First-principles data

Compound	Space group	System	Theory	Remark	Result
orthorhombic Rh<sub>5</sub>Ir<sub>5</sub>Mn<sub>2</sub>	Pmma	(2,2) superlattice	MACE-MPA-0 (machine-learned potential)	-	Hill shear modulus 157.6 GPa; Hill-averaged Young's modulus 397.9 GPa; Poisson's ratio (Hill) 0.262; aggregate compressional wave velocity V<sub>P</sub> 5.604 km/s; S-wave velocity of the polycrystalline material 3.181 km/s; Debye temperature derived from elastic moduli 436.0 K
orthorhombic ordered InSe<sub>0.5</sub>S<sub>0.5</sub>	Pmn2<sub>1</sub>	(2,2) superlattice	PBEsol	doubtful: it relaxed to a cell whose proportions differ from the given one's by over 8%	m<sub>h</sub>* (harmonic average over directions) 0.280 m₀; optical transition energy (median) 3.303 eV
CdSnN2	I-42d	-	r2SCAN	-	theoretical density 6.854 g/cm³; mean nearest-neighbour distance 2.122 Å; unit-cell parameter a 5.090 Å; lattice parameter c 9.693 Å; average distance between Cd and its 4 nearest neighbours 2.278 Å
cubic Al<sub>4</sub>ScLa	F-43m	(1,1) superlattice	rSCAN	doubtful: it includes the strain energy of another functional's geometry	formation enthalpy -0.49 eV/atom